DFT results

crystal & space group & functional & V/N [Å³/atom] \\
\hline
SrSn$_2$TeS$_2$ & C2, No. 5 & PBEsol & 28 \\
scandium monogermanide (ScGe) & Cmcm, No. 63 & BLYP & 20 \\